First-principles data

Within HSE06 hybrid DFT, B-site vanadium in BN [F-43m, no. 216] (charge +1, spin 1/2, about D2d symmetry, nucleus: B with 4 N at 1.53 to 1.57 Å, 2.63 Å from the atom with the most spin, mean of 8 alike) (remark: in a test radical the isotropic part was over 25% off the all-electron value) is found to have an A(¹¹B) principal value (smallest in magnitude) of 9.40 MHz, an intermediate-magnitude principal value of the ¹¹B hyperfine tensor of 9.86 MHz, a ¹¹B hyperfine tensor eigenvalue of largest magnitude of 14.7 MHz and a core spin-polarisation contribution to the ¹¹B Fermi contact term of -0.70 MHz.